Simulation summary

We ran MACE-MPA-0 (machine-learned potential) on Sr2ZrTiO6 (space group Amm2) (input structure: Amm2 (No. 38)) and found that its lowest optical phonon at the zone centre (negative if imaginary) is 62.37 cm⁻¹.
We ran MACE-MPA-0 (machine-learned potential) on InGaAlP3 (space group Cm) and found that its energy of formation is -0.4 eV/atom.
When h-MgO (space group P63/mmc) (+2.25% uniaxial strain along [0001]) is calculated with LDA, the energy relative to the unstrained cell is 3.834 meV/atom and the uniaxial stress, positive in tension is 4.910 GPa.
When SnZrO3 (space group Pm-3m) is calculated with SCAN, the elastic constant C44 is 60.74 GPa, the Poisson's ratio (Hill average) is 0.299, the longitudinal speed of sound in a polycrystal is 6.797 km/s, the transverse speed of sound in a polycrystal is 3.639 km/s and the elastic Debye temperature is 499.6 K.
When Ce2TiO6 (space group P-3m1) (at the lattice parameters of Ce2ZrO6) is calculated with PBEsol (remark: doubtful), the mean electron mass is 5.31 m_e.
When ZrMoN2 (space group P-6m2) (at 7.5 gigapascals) is calculated with WC, the density of states within about 0.2 eV of the Fermi level is 0.522 states/eV per atom and the mean Fermi velocity is 2.773 10⁵ m/s.
In experiments on PtSe2 (P-3m1), the density is 9.53 g/cm³ and a = 3.728, c = 5.081 Å (Cd(OH)2 type, 293 K, X-ray powder diffraction). We ran PBE+D3(BJ) on 1T-platinum diselenide and found that its density is 9.881 g/cm³, its mean distance to the nearest neighbour is 2.526 Å, its lattice constant a is 3.772 Å, its lattice constant c is 4.814 Å and its mean distance from the Pt site to its 6 nearest neighbours is 2.526 Å.
When Ta2AlCN2 (space group Pm) is calculated with LDA, the computed band gap is 0.0 eV.
We ran vdW-DF-cx on Mg3Cd3Zn2S8 (space group C2/m) and found that its volume is 18 Å³/atom.
When MnSiN2 (manganese silicon nitride) (space group Pna2_1) (biaxially strained by -0.5% in the (010) plane) is calculated with PBEsol, the computed smallest direct gap is 1.407 eV.
When CoNiSi4 (space group P4/mmm) (biaxially strained by +0.5% in the (001) plane) is calculated with LDA, the volume is 12 Å³/atom.
When 2H-silver ((0001) in-plane biaxial strain of +1.5%, no out-of-plane cell relaxation) is calculated with LDA, the density of states within about 0.2 eV of the Fermi level is 0.298 states/eV per atom and the mean Fermi velocity is 13.11 10⁵ m/s.
When Y2ScAsN4 (space group Pmm2) is calculated with PBE, the computed band gap is 0.3 eV.
We ran MACE-MPA-0 (machine-learned potential) on Pb2ZrTiO6 (space group I4mm) and found that its energy relative to the Pmm2 order is 5.325 meV/atom.
When Ga3AlAs3Bi (space group Pm) is calculated with PET-OMat-S (machine-learned potential), the shear modulus (Hill average) is 31.70 GPa, the Young's modulus (Hill average) is 78.85 GPa, the Poisson's ratio (Hill average) is 0.244, the longitudinal speed of sound in a polycrystal is 4.188 km/s, the transverse speed of sound in a polycrystal is 2.438 km/s and the elastic Debye temperature is 271.6 K.
When Mn2Fe3 (space group Fmmm) is calculated with PBEsol, the density of states within about 0.2 eV of the Fermi level is 1.316 states/eV per atom, the spin polarisation near the Fermi level is 47.44 % and the largest spin moment on one atom is 2.215 μB.